When K2NaIrH6 [Fm-3m] (-1.6% biaxial strain in the (110) plane) is calculated with r2SCAN, the density is 3.948 g/cm³, the mean distance to the nearest neighbour is 1.963 Å, the shortest distance from Ir to its first shell of neighbours is 1.678 Å, the longest distance from Ir to its first shell of neighbours is 1.680 Å and the strain normal to the (110) plane is 0.844 %.